First-principles data

[r2SCAN+rVV10] Sr2NI in P6_3/mmc: electron effective mass = 0.65 mₑ
[r²SCAN] AgCu3Pd12 in P4/mmm: ε2^inter(0.5 eV) = 67, ε2^inter(0.75 eV) = 37, ε2^inter(1 eV) = 34, ε2^inter(1.25 eV) = 26, ε2^inter(1.5 eV) = 23, ε2^inter(2 eV) = 17